Simulation summary

We ran r²SCAN on Ca4TeSeF4 (Cmmm) (+1% biaxial strain in the (001) plane) and found that its lowest optical phonon at the zone centre (negative if imaginary) is 69.74 cm⁻¹.
When YOs2P2 (I4/mmm) is calculated with SG4, the lowest optical phonon at the zone centre (negative if imaginary) is 56.22 cm⁻¹.
When Ti₄InN₂S (#187) is calculated with SevenNet-l3i5 (machine-learned potential), the lowest optical phonon at the zone centre (negative if imaginary) is 62.40 cm⁻¹.
We ran PBEsol on Zr₂Ru (#139) and found that its lowest optical phonon at the zone centre (negative if imaginary) is 154.3 cm⁻¹, its resistivity from phonons at 300 K (in the basal plane) is 17.82 μΩ cm, its resistivity from phonons at 300 K (along c) is 45.93 μΩ cm, its electron-phonon coupling constant λ is 0.504 and its electrons' mean free path at 300 K is 5.073 nm.